Relaxed structures from a DFT study of an O vacancy near the interface of SiO2 on Si(001) (model 3)

They can include metastable forms and reference structures, such as a clean host or a free molecule. Learned potentials proposed many of the starting structures, and made any amorphous part.

A periodic cell (H6O68Si133, charge +2), relaxed in HSE06:
207
Lattice="10.8886 0 0 0 10.8886 0 0.5359 0.1607 30.0152" pbc="T T T"
O 2.846 8.129 0.186
O 8.342 2.655 0.285
Si 1.691 7.046 0.646
Si 1.3 1.211 0.722
Si 4.402 4.086 0.66
Si 3.956 9.259 0.654
Si 7.26 1.522 0.798
Si 7.484 7.318 0.809
Si 9.161 9.049 0.773
Si 9.465 3.71 0.871
Si 2.845 5.369 1.9
Si 8.355 5.457 1.999
Si 0.114 8.153 1.991
Si 5.605 8.15 1.968
Si 2.838 10.851 1.991
Si 5.681 2.724 2.066
Si 8.313 10.792 2.115
Si 0.075 2.543 2.198
Si 4.247 1.321 3.337
Si 1.518 4.016 3.343
Si 4.258 6.706 3.297
Si 7.006 4.099 3.414
Si 9.748 6.727 3.396
Si 1.482 9.498 3.373
Si 6.87 9.501 3.429
Si 9.658 1.196 3.537
Si 2.885 2.668 4.707
Si 0.195 5.366 4.75
Si 5.593 5.401 4.745
Si 2.884 8.089 4.657
Si 8.311 8.099 4.702
Si 8.319 2.67 4.766
Si 0.173 10.778 4.835
Si 5.557 10.867 4.773
Si 1.539 1.303 6.105
Si 6.95 1.32 6.116
Si 4.245 4.015 6.088
Si 9.713 4.005 6.101
Si 1.557 6.742 6.077
Si 6.97 6.751 6.097
Si 9.666 9.418 6.121
Si 4.21 9.45 6.074
Si 2.901 5.383 7.448
Si 8.338 5.363 7.436
Si 0.168 8.069 7.443
Si 5.598 8.115 7.44
Si 8.322 10.822 7.45
Si 0.171 2.647 7.464
Si 5.597 2.664 7.463
Si 2.876 10.809 7.45
Si 4.249 1.277 8.798
Si 9.69 1.282 8.819
Si 1.546 4.005 8.798
Si 6.98 4.01 8.808
Si 4.261 6.742 8.818
Si 9.711 6.704 8.797
Si 1.513 9.444 8.803
Si 6.958 9.469 8.808
Si 2.915 2.65 10.148
Si 8.331 8.072 10.114
Si 8.312 2.631 10.179
Si 0.187 5.346 10.153
Si 5.641 5.382 10.163
Si 2.883 8.099 10.171
Si 5.596 10.824 10.174
Si 11.059 10.805 10.164
Si 1.577 1.274 11.494
Si 4.297 4.002 11.507
Si 9.703 3.997 11.497
Si 1.552 6.694 11.52
Si 7.006 6.732 11.528
Si 9.673 9.419 11.47
Si 4.245 9.462 11.543
Si 6.926 1.288 11.563
Si 11.079 2.621 12.796
Si 11.021 8.041 12.808
Si 8.261 10.716 12.823
Si 2.972 5.35 12.874
Si 8.372 5.362 12.878
Si 5.636 8.099 12.871
Si 2.921 10.844 12.92
Si 5.587 2.685 12.965
Si 9.679 1.206 14.02
Si 1.56 3.987 14.148
Si 1.526 9.373 14.104
Si 7.025 4.044 14.29
Si 4.33 6.734 14.295
Si 9.7 6.729 14.253
Si 6.927 9.42 14.312
Si 4.266 1.305 14.377
Si 10.959 10.659 15.345
Si 8.445 2.582 15.438
Si 0.288 5.408 15.496
Si 2.894 8.132 15.535
Si 2.962 2.819 15.668
Si 8.284 7.998 15.652
Si 5.66 10.858 15.735
Si 5.98 5.598 15.785
O 1.031 0.745 16.257
Si 4.05 4.687 16.416
Si 10.139 3.676 16.59
Si 9.482 9.582 16.777
Si 7.455 1.061 16.909
Si 1.797 6.578 16.893
Si 4.152 9.503 16.926
Si 0.763 2.031 17.191
O 2.306 2.582 17.207
O 3.047 5.564 17.328
O 8.468 10.746 17.336
Si 7.11 6.909 17.437
H 3.262 10.372 17.749
H 9.724 4.126 17.924
O 10.104 8.88 18.11
O 7.279 1.897 18.323
O 1.196 7.15 18.291
Si 5.541 8.426 18.443
O 10.946 1.447 18.55
Si 10.762 7.723 19.01
O 9.762 6.465 19.245
O 6.048 9.805 19.236
Si 8.268 5.847 19.382
O 8.264 4.182 19.46
Si 7.585 2.743 19.629
O 4.916 7.482 19.625
Si 10.76 1.619 20.119
O 6.179 2.913 20.375
O 11.159 8.459 20.395
O 8.954 1.704 20.463
O 4.561 0.847 20.573
O 0.662 2.913 20.572
Si 5.571 10.471 20.639
O 3.403 3.165 20.735
O 7.737 6.292 20.841
O 0.374 0.298 20.867
Si 4.781 2.377 21.087
Si 4.644 7.731 21.209
O 6.876 0.271 21.308
O 1.688 5.126 21.33
Si 10.776 9.699 21.345
O 9.158 9.934 21.294
Si 1.938 3.523 21.409
O 3.106 7.392 21.496
O 4.935 9.298 21.535
Si 8.417 0.431 21.597
O 5.582 6.804 22.125
Si 7.035 6.127 22.302
Si 2.331 6.241 22.314
O 5.128 2.561 22.651
O 6.916 4.555 22.692
O 1.777 2.836 22.848
O 0.454 9.423 22.805
O 8.71 0.991 23.046
O 3.396 5.394 23.171
O 1.245 6.94 23.258
O 7.828 6.932 23.442
Si 6.094 3.473 23.596
H 2.106 3.227 23.664
Si 0.609 8.261 23.935
O 7.075 2.484 24.401
O 10.049 7.846 24.444
Si 8.028 1.186 24.529
O 5.205 4.291 24.65
Si 3.829 5.125 24.696
Si 8.632 7.221 24.824
O 7.188 10.735 24.896
O 1.494 8.828 25.13
O 2.635 4.19 25.271
O 4.015 6.533 25.423
O 9.251 1.472 25.521
O 8.802 5.807 25.589
O 7.911 8.33 25.752
O 5.406 8.802 25.758
Si 6.847 9.531 25.958
H 2.911 10.699 26.029
O 0.714 2.635 26.172
Si 2.167 9.506 26.444
Si 4.507 7.65 26.489
Si 1.982 3.537 26.607
Si 10.112 2.209 26.678
O 9.339 3.588 27.044
Si 8.971 5.17 27.073
O 3.196 8.398 27.065
O 3.107 2.627 27.311
O 5.272 4.152 27.438
O 6.893 10.213 27.421
O 1.022 9.929 27.503
O 1.577 4.755 27.569
O 5.363 6.835 27.602
O 5.338 1.442 27.791
O 7.57 5.362 27.833
O 10.157 5.997 27.82
O 10.285 1.129 27.871
Si 4.539 2.824 28.032
Si 5.995 5.437 28.139
Si 6.127 0.226 28.528
Si 0.584 5.474 28.616
Si 10.991 10.723 28.572
O 9.917 9.689 29.21
O 1.42 6.645 29.34
O 5.106 10.153 29.335
H 7.738 7.237 29.393
O 7.205 0.904 29.508
O 4.368 3.129 29.611
O 10.957 4.369 29.663
O 5.768 5.327 29.742
O 0.962 0.307 29.848
H 2.399 2.314 29.773

A periodic cell (H6O68Si133, charge +1, net moment 1 μB), relaxed in HSE06:
207
Lattice="10.8886 0 0 0 10.8886 0 0.5359 0.1607 30.0152" pbc="T T T"
O 2.85 8.135 0.182
O 8.345 2.66 0.284
Si 1.695 7.051 0.646
Si 1.307 1.22 0.722
Si 4.408 4.09 0.657
Si 3.96 9.264 0.656
Si 7.263 1.526 0.798
Si 7.491 7.326 0.814
Si 9.169 9.057 0.777
Si 9.465 3.717 0.874
Si 2.851 5.373 1.899
Si 8.359 5.464 2.005
Si 0.121 8.158 1.994
Si 5.61 8.158 1.97
Si 2.842 10.857 1.993
Si 5.686 2.73 2.067
Si 8.318 10.798 2.118
Si 0.079 2.549 2.199
Si 4.252 1.327 3.341
Si 1.524 4.022 3.346
Si 4.263 6.713 3.299
Si 7.01 4.105 3.418
Si 9.754 6.733 3.402
Si 1.488 9.504 3.378
Si 6.876 9.508 3.434
Si 9.662 1.204 3.541
Si 2.893 2.676 4.714
Si 5.598 5.41 4.749
Si 2.891 8.095 4.664
Si 8.318 8.107 4.71
Si 8.325 2.677 4.772
Si 0.203 5.372 4.756
Si 0.179 10.786 4.839
Si 5.565 10.875 4.779
Si 1.545 1.31 6.111
Si 6.957 1.328 6.124
Si 4.252 4.027 6.096
Si 9.721 4.011 6.107
Si 1.565 6.748 6.085
Si 6.977 6.757 6.104
Si 9.673 9.427 6.128
Si 4.218 9.457 6.081
Si 8.348 5.372 7.444
Si 5.606 8.121 7.448
Si 0.179 2.654 7.473
Si 5.608 2.68 7.471
Si 2.908 5.391 7.462
Si 0.177 8.079 7.451
Si 2.885 10.818 7.457
Si 8.33 10.831 7.46
Si 4.255 1.295 8.799
Si 9.699 1.291 8.832
Si 1.551 4.011 8.812
Si 6.995 4.021 8.823
Si 9.722 6.711 8.805
Si 4.271 6.75 8.831
Si 1.523 9.453 8.813
Si 6.964 9.477 8.817
Si 8.34 8.077 10.122
Si 8.331 2.644 10.2
Si 2.924 2.657 10.163
Si 0.194 5.355 10.168
Si 5.652 5.388 10.178
Si 2.893 8.11 10.184
Si 0.183 10.816 10.178
Si 5.602 10.846 10.169
Si 1.584 1.284 11.517
Si 4.302 4.011 11.524
Si 9.721 4.007 11.53
Si 1.571 6.691 11.532
Si 7.014 6.746 11.541
Si 9.686 9.422 11.476
Si 4.253 9.496 11.536
Si 6.928 1.302 11.57
Si 0.237 2.654 12.838
Si 11.032 8.036 12.811
Si 8.276 10.732 12.819
Si 3.001 5.372 12.901
Si 8.366 5.363 12.903
Si 5.63 8.13 12.852
Si 2.929 10.854 12.942
Si 5.59 2.688 12.982
Si 9.69 1.225 14.016
Si 1.536 9.36 14.115
Si 1.639 3.99 14.213
Si 6.991 4.069 14.319
Si 9.719 6.722 14.264
Si 4.371 6.773 14.275
Si 6.94 9.427 14.294
Si 4.25 1.333 14.411
Si 10.937 10.635 15.327
Si 8.427 2.59 15.426
Si 0.319 5.405 15.512
Si 2.905 8.102 15.541
Si 8.27 7.98 15.635
Si 5.66 10.854 15.713
Si 3.045 2.872 15.788
Si 5.832 5.584 15.763
O 0.994 0.684 16.283
Si 10.132 3.668 16.568
Si 9.457 9.565 16.754
Si 7.444 1.054 16.887
Si 4.208 4.484 16.927
Si 1.853 6.528 16.928
Si 4.157 9.499 16.912
Si 0.723 1.996 17.172
O 2.255 2.526 17.248
O 8.458 10.741 17.316
Si 7.07 6.869 17.373
O 3.042 5.535 17.455
H 3.281 10.376 17.742
H 9.729 4.106 17.912
O 10.088 8.889 18.1
O 7.264 1.874 18.317
O 1.189 7.165 18.279
Si 5.555 8.414 18.413
O 10.878 1.444 18.537
Si 10.746 7.718 18.98
O 9.741 6.462 19.213
O 6.06 9.787 19.236
Si 8.24 5.848 19.331
O 8.245 4.178 19.442
Si 7.559 2.746 19.6
O 4.918 7.476 19.605
Si 10.728 1.607 20.102
O 6.167 2.904 20.373
O 11.129 8.442 20.384
O 8.935 1.693 20.464
O 4.553 0.833 20.563
O 0.64 2.893 20.569
Si 5.565 10.456 20.625
O 3.383 3.145 20.739
O 11.245 0.286 20.849
O 7.724 6.284 20.811
Si 4.769 2.365 21.07
Si 4.637 7.721 21.18
O 6.857 0.255 21.325
O 1.67 5.108 21.326
Si 10.759 9.688 21.323
O 9.14 9.927 21.3
Si 1.915 3.503 21.397
O 3.098 7.375 21.473
O 4.915 9.288 21.522
Si 8.401 0.429 21.587
O 5.572 6.799 22.11
Si 7.028 6.122 22.267
Si 2.322 6.23 22.293
O 5.115 2.553 22.64
O 6.907 4.552 22.675
O 1.749 2.83 22.846
O 0.451 9.418 22.784
O 8.703 0.988 23.04
O 3.387 5.387 23.159
O 1.245 6.933 23.248
O 7.819 6.921 23.42
H 2.101 3.224 23.65
Si 6.085 3.469 23.574
Si 0.601 8.257 23.91
O 7.068 2.487 24.391
O 10.04 7.843 24.42
Si 8.023 1.192 24.516
O 5.199 4.286 24.637
Si 3.827 5.126 24.679
Si 8.622 7.218 24.797
O 7.184 10.744 24.9
O 1.476 8.823 25.117
O 2.634 4.2 25.272
O 4.022 6.535 25.406
O 9.246 1.483 25.512
O 8.8 5.811 25.577
O 7.904 8.328 25.73
O 5.401 8.81 25.758
Si 6.847 9.533 25.951
H 2.902 10.691 26.009
O 0.716 2.64 26.173
Si 2.156 9.5 26.426
Si 4.504 7.65 26.476
Si 1.986 3.542 26.605
Si 10.11 2.214 26.669
O 9.34 3.595 27.036
O 3.186 8.393 27.048
Si 8.973 5.179 27.061
O 3.114 2.63 27.305
O 5.283 4.151 27.43
O 6.898 10.207 27.42
O 1.019 9.931 27.491
O 1.583 4.753 27.575
O 5.357 6.835 27.592
O 5.344 1.441 27.786
O 7.574 5.375 27.825
O 10.164 6.002 27.805
O 10.282 1.131 27.86
Si 4.547 2.825 28.026
Si 5.999 5.441 28.131
Si 6.134 0.226 28.526
Si 0.585 5.479 28.614
Si 10.996 10.73 28.564
O 9.927 9.697 29.213
O 1.421 6.651 29.338
O 5.11 10.156 29.333
H 7.747 7.242 29.397
O 7.211 0.907 29.504
O 4.378 3.133 29.604
O 10.95 4.378 29.659
O 5.772 5.331 29.733
O 0.979 0.323 29.828
H 2.411 2.331 29.784

A periodic cell (H6O68Si133), relaxed in HSE06:
207
Lattice="10.8886 0 0 0 10.8886 0 0.5359 0.1607 30.0152" pbc="T T T"
O 2.813 8.17 0.183
O 8.314 2.688 0.281
Si 4.387 4.107 0.644
Si 1.664 7.076 0.637
Si 1.273 1.269 0.733
Si 9.144 9.091 0.744
Si 3.925 9.298 0.652
Si 7.236 1.555 0.802
Si 7.454 7.362 0.794
Si 9.432 3.752 0.863
Si 2.817 5.394 1.881
Si 8.311 5.495 1.993
Si 0.078 8.18 1.981
Si 5.571 8.184 1.964
Si 2.798 10.885 1.993
Si 5.647 2.75 2.069
Si 8.286 10.82 2.106
Si 10.921 2.586 2.204
Si 4.204 1.354 3.341
Si 1.479 4.058 3.34
Si 4.211 6.736 3.288
Si 6.959 4.136 3.416
Si 9.701 6.764 3.393
Si 1.434 9.53 3.371
Si 6.832 9.538 3.423
Si 9.614 1.23 3.537
Si 2.835 2.703 4.707
Si 0.144 5.398 4.749
Si 5.53 5.428 4.745
Si 2.83 8.116 4.655
Si 8.259 8.132 4.705
Si 8.266 2.696 4.768
Si 0.12 10.806 4.837
Si 5.511 10.895 4.774
Si 1.482 1.339 6.101
Si 6.894 1.348 6.125
Si 4.182 4.045 6.102
Si 9.656 4.035 6.101
Si 1.496 6.775 6.082
Si 6.898 6.787 6.088
Si 4.153 9.48 6.072
Si 9.606 9.453 6.131
Si 8.248 5.386 7.416
Si 5.53 8.146 7.449
Si 2.813 10.841 7.444
Si 5.531 2.683 7.475
Si 11.001 2.674 7.469
Si 2.831 5.415 7.463
Si 10.986 8.091 7.452
Si 8.255 10.848 7.471
Si 4.183 1.29 8.811
Si 9.625 1.317 8.832
Si 1.47 4.038 8.816
Si 6.903 4.041 8.816
Si 9.599 6.725 8.777
Si 4.193 6.775 8.832
Si 1.445 9.482 8.796
Si 6.879 9.496 8.834
Si 10.928 5.359 10.133
Si 8.236 8.075 10.135
Si 2.861 2.679 10.152
Si 8.238 2.667 10.188
Si 5.563 5.405 10.184
Si 2.808 8.144 10.168
Si 5.514 10.841 10.217
Si 10.986 10.826 10.171
Si 1.389 6.749 11.425
Si 1.512 1.306 11.479
Si 4.216 4.038 11.54
Si 9.575 9.44 11.469
Si 6.852 1.343 11.58
Si 9.59 4.024 11.55
Si 6.919 6.736 11.579
Si 4.174 9.458 11.596
Si 2.742 5.397 12.741
Si 10.996 2.618 12.79
Si 10.919 8.065 12.808
Si 8.165 10.73 12.824
Si 2.853 10.902 12.924
Si 5.566 2.754 13.023
Si 8.268 5.387 12.984
Si 5.522 8.038 12.954
Si 9.646 1.156 14.017
Si 1.448 4.013 14.109
Si 1.411 9.442 14.065
Si 4.036 6.675 14.203
Si 9.636 6.763 14.308
Si 6.843 9.432 14.32
Si 4.215 1.375 14.368
Si 7.028 4.023 14.483
Si 2.767 8.197 15.426
Si 10.936 10.705 15.407
Si 8.499 2.518 15.458
Si 11.086 5.382 15.539
Si 3.055 3.062 15.555
Si 8.243 8.088 15.682
Si 5.599 10.896 15.727
Si 4.136 5.102 16.002
O 1.103 0.834 16.143
Si 6.296 4.9 16.64
Si 10.155 3.605 16.707
Si 1.776 6.611 16.798
Si 7.388 1.097 16.941
Si 4.067 9.502 16.852
Si 9.45 9.656 16.893
O 2.438 2.717 17.075
Si 0.947 2.056 17.195
O 3.09 5.694 17.151
Si 7.11 6.972 17.446
O 8.417 10.811 17.441
H 3.165 10.351 17.682
H 9.657 3.986 18.04
O 1.204 7.181 18.201
O 10.088 8.916 18.205
O 7.058 2.027 18.253
Si 5.467 8.416 18.36
O 0.509 1.363 18.588
Si 6.687 3.583 18.588
Si 10.804 7.698 19.003
O 6.055 9.784 19.095
O 9.815 6.429 19.195
O 7.875 4.462 19.315
Si 8.239 6.065 19.363
O 4.828 7.517 19.574
O 5.477 3.478 19.666
Si 10.982 1.372 20.145
O 4.827 0.979 20.345
O 9.382 1.245 20.436
O 0.428 8.28 20.416
Si 5.702 10.52 20.502
O 0.601 2.775 20.724
Si 4.737 2.545 20.769
O 3.203 2.997 20.828
O 0.774 10.939 20.807
O 7.861 6.551 20.869
Si 4.615 7.834 21.15
O 7.086 10.943 21.198
O 1.669 5.09 21.377
O 4.879 9.423 21.382
Si 11.026 9.555 21.361
O 9.413 9.724 21.435
Si 8.64 0.256 21.498
Si 1.817 3.465 21.518
O 3.109 7.405 21.529
O 5.618 6.971 22.072
O 5.423 2.736 22.226
Si 2.384 6.197 22.313
Si 7.085 6.331 22.27
O 7.022 4.762 22.664
O 0.741 9.289 22.822
O 8.79 0.829 22.994
O 1.659 2.924 23.024
O 3.513 5.356 23.105
Si 6.227 3.539 23.371
O 1.369 6.809 23.399
O 7.793 7.12 23.485
H 2.044 3.374 23.779
Si 0.72 8.167 23.974
O 7.186 2.511 24.164
Si 8.09 1.193 24.393
O 10.121 7.809 24.42
O 5.256 4.154 24.515
Si 3.952 5.089 24.621
Si 8.667 7.303 24.825
O 7.191 10.822 24.921
O 1.513 8.736 25.237
O 2.721 4.26 25.288
O 9.285 1.522 25.431
O 4.209 6.492 25.36
O 8.757 5.871 25.589
O 5.502 8.802 25.731
O 8.043 8.448 25.789
Si 6.911 9.593 25.95
H 2.964 10.647 26.033
O 0.761 2.685 26.116
Si 4.62 7.628 26.437
Si 2.239 9.454 26.481
Si 10.154 2.229 26.584
Si 2.023 3.579 26.579
O 9.389 3.609 26.985
Si 8.991 5.184 27.035
O 3.304 8.348 27.05
O 3.123 2.643 27.294
O 5.302 4.164 27.417
O 6.899 10.229 27.44
O 1.601 4.758 27.585
O 5.463 6.84 27.583
O 1.134 9.91 27.58
O 10.344 1.121 27.763
O 5.343 1.458 27.778
O 10.183 6.017 27.771
O 7.623 5.314 27.871
Si 4.554 2.843 28.008
Si 6.044 5.431 28.132
Si 6.122 0.246 28.525
Si 11.026 10.749 28.542
Si 0.586 5.492 28.597
O 9.93 9.733 29.186
O 1.406 6.675 29.325
O 5.084 10.192 29.338
H 7.7 7.273 29.381
O 7.186 0.931 29.516
O 4.371 3.151 29.586
O 10.927 4.414 29.659
O 5.774 5.336 29.732
O 0.931 0.39 29.84
H 2.395 2.386 29.809

A periodic cell (H6O68Si133), relaxed in HSE06:
207
Lattice="10.8886 0 0 0 10.8886 0 0.5359 0.1607 30.0152" pbc="T T T"
O 2.832 8.179 0.181
O 8.329 2.7 0.278
Si 4.415 4.114 0.634
Si 1.677 7.088 0.63
Si 1.303 1.276 0.73
Si 3.948 9.303 0.654
Si 7.258 1.555 0.789
Si 7.479 7.376 0.811
Si 9.168 9.102 0.771
Si 9.443 3.769 0.858
Si 2.844 5.408 1.874
Si 2.834 0.015 1.995
Si 8.341 5.512 2.006
Si 0.111 8.197 1.994
Si 5.596 8.204 1.973
Si 5.682 2.767 2.064
Si 8.313 10.841 2.117
Si 0.061 2.608 2.191
Si 4.238 1.379 3.344
Si 1.51 4.077 3.34
Si 4.242 6.756 3.291
Si 6.992 4.153 3.42
Si 9.735 6.784 3.406
Si 1.471 9.553 3.378
Si 6.86 9.561 3.433
Si 9.646 1.262 3.539
Si 2.875 2.732 4.715
Si 5.576 5.461 4.748
Si 2.872 8.144 4.664
Si 8.299 8.163 4.713
Si 5.549 0.039 4.783
Si 8.307 2.731 4.779
Si 0.187 5.425 4.758
Si 0.159 10.841 4.839
Si 1.521 1.37 6.112
Si 6.933 1.386 6.132
Si 4.229 4.087 6.102
Si 9.7 4.069 6.116
Si 1.543 6.805 6.093
Si 6.95 6.818 6.103
Si 4.196 9.513 6.082
Si 9.648 9.49 6.136
Si 8.32 5.438 7.445
Si 0.158 2.712 7.485
Si 5.585 2.741 7.479
Si 2.884 5.449 7.476
Si 0.151 8.138 7.457
Si 5.58 8.181 7.456
Si 2.859 10.878 7.458
Si 8.303 10.895 7.476
Si 4.219 1.364 8.803
Si 1.525 4.073 8.832
Si 6.971 4.091 8.83
Si 4.244 6.816 8.845
Si 9.688 6.777 8.812
Si 1.494 9.518 8.818
Si 6.928 9.544 8.831
Si 9.672 1.358 8.851
Si 8.309 8.146 10.134
Si 2.891 2.714 10.19
Si 8.318 2.736 10.216
Si 5.622 5.449 10.192
Si 11.047 5.422 10.179
Si 2.86 8.18 10.194
Si 5.56 10.924 10.177
Si 11.039 10.872 10.192
Si 1.539 1.339 11.542
Si 4.264 4.083 11.548
Si 1.521 6.769 11.54
Si 6.99 6.806 11.55
Si 9.647 9.489 11.502
Si 4.202 9.58 11.549
Si 6.892 1.403 11.554
Si 9.711 4.087 11.58
Si 5.592 8.201 12.824
Si 8.236 10.846 12.798
Si 11.105 2.706 12.893
Si 2.929 5.442 12.906
Si 8.358 5.461 12.948
Si 10.985 8.092 12.851
Si 5.578 2.774 13
Si 2.86 10.91 12.987
Si 9.622 1.307 14.064
Si 4.299 6.868 14.223
Si 1.444 9.416 14.187
Si 6.907 9.523 14.227
Si 1.624 4.042 14.276
Si 6.992 4.159 14.347
Si 4.218 1.41 14.401
Si 9.709 6.799 14.364
Si 10.882 10.762 15.415
Si 8.398 2.669 15.513
Si 11.16 5.382 15.622
Si 2.84 8.127 15.563
Si 8.28 8.229 15.624
Si 5.603 10.883 15.646
Si 5.77 5.731 15.671
Si 3.111 2.967 15.845
O 1.048 0.907 16.127
Si 10.097 3.664 16.783
Si 7.223 1.19 16.898
Si 4.014 9.642 16.874
Si 9.369 9.804 16.922
Si 4.363 4.543 17.018
Si 1.88 6.485 16.968
Si 6.905 7.179 17.2
Si 0.804 2.033 17.263
O 2.327 2.608 17.294
O 3.114 5.548 17.538
O 8.312 10.962 17.462
H 3.097 10.591 17.561
O 6.538 2.128 18.064
H 9.625 4.043 18.129
O 1.067 7.149 18.218
O 9.989 8.978 18.199
Si 5.386 8.557 18.363
O 11.152 1.264 18.578
Si 5.998 3.586 18.585
O 7.322 4.547 18.805
O 9.509 6.429 18.908
Si 10.592 7.648 18.921
Si 7.911 6.06 19.07
O 6.025 9.814 19.226
O 4.789 7.524 19.504
O 5.327 3.366 20.037
Si 10.801 1.242 20.148
O 11.008 8.111 20.414
O 9.207 1.127 20.469
O 4.669 0.852 20.564
O 7.677 6.348 20.667
Si 5.6 10.433 20.666
O 0.598 10.781 20.74
O 0.454 2.624 20.756
Si 4.565 2.387 21.067
O 3.022 2.791 21.127
Si 4.532 7.703 21.1
O 1.534 4.959 21.402
O 3.025 7.227 21.422
Si 10.858 9.417 21.353
O 6.948 10.873 21.419
O 4.782 9.27 21.456
Si 8.521 0.19 21.611
Si 1.594 3.339 21.636
O 9.267 9.645 21.573
O 5.529 6.802 21.99
Si 7.003 6.16 22.132
Si 2.307 6.069 22.289
O 5.263 2.551 22.516
O 6.94 4.596 22.558
O 0.712 9.17 22.754
O 8.761 0.856 23.054
O 3.447 5.241 23.083
O 1.271 2.928 23.157
O 7.76 6.947 23.331
O 1.356 6.727 23.406
Si 6.182 3.482 23.464
H 1.77 3.316 23.881
Si 0.66 8.081 23.937
O 7.186 2.531 24.292
O 10.039 7.728 24.3
Si 8.077 1.193 24.467
O 5.279 4.244 24.572
Si 3.908 5.082 24.612
Si 8.587 7.211 24.697
O 7.162 10.817 24.945
O 1.382 8.675 25.233
O 2.714 4.224 25.308
O 4.111 6.522 25.298
O 9.286 1.482 25.498
O 8.717 5.819 25.531
O 7.939 8.369 25.635
O 5.43 8.815 25.732
Si 6.87 9.552 25.925
H 2.878 10.594 25.915
O 0.761 2.682 26.179
Si 4.548 7.622 26.405
Si 2.158 9.425 26.431
Si 10.147 2.231 26.632
Si 2.038 3.565 26.62
O 9.364 3.611 26.993
Si 8.983 5.191 27
O 3.229 8.335 27.02
O 3.146 2.627 27.32
O 5.339 4.129 27.414
O 6.918 10.162 27.433
O 5.399 6.808 27.527
O 1.637 4.761 27.616
O 1.098 9.93 27.55
O 10.205 6.019 27.698
O 10.335 1.149 27.833
O 5.378 1.429 27.767
O 7.623 5.373 27.846
Si 4.59 2.815 28.013
Si 6.038 5.433 28.102
Si 6.16 0.213 28.512
Si 0.586 5.515 28.578
Si 11.033 10.757 28.562
O 9.945 9.738 29.211
O 1.392 6.701 29.323
O 5.115 10.179 29.336
H 7.731 7.285 29.396
O 7.224 0.912 29.501
O 4.421 3.128 29.593
O 10.902 4.449 29.637
O 5.773 5.352 29.705
O 0.979 0.372 29.845
H 2.413 2.391 29.796
